Simulation summary

beta-Si3N4 (space group P63/m, #176), Si_N–O_N pair, charge state -1, total spin 1/2, N sites with CN = 3 (avg. N–Si 1.74 Å) and CN = 3 (avg. 1.74 Å), point group ≈ C1 by HSE06 => sum of N atomic spin populations 0.20 electrons, sum of O atomic spin populations 0.07 electrons, sum of Si atomic spin populations 0.73 electrons
monoclinic ZrO2, Nb_Zr–N_O pair, -1 charge state, spin-1/2, at the O site with 4 Zr neighbors at an average distance of 2.21 Å, near-C1 symmetry by HSE06 => sum of N atomic spin populations 0.01 electrons, sum of Nb atomic spin populations 0.77 electrons, sum of O atomic spin populations 0.17 electrons, sum of Zr atomic spin populations 0.06 electrons
zircon (ZrSiO4), V_O–N_O pair, q = 0, S = 1/2, approximate Cs symmetry by r2SCAN on HSE06 geometries (remark: this charge is never the stable one) => sum of N atomic spin populations 0.11 electrons, sum of O atomic spin populations 0.24 electrons, sum of Si atomic spin populations 0.45 electrons, sum of Zr atomic spin populations 0.20 electrons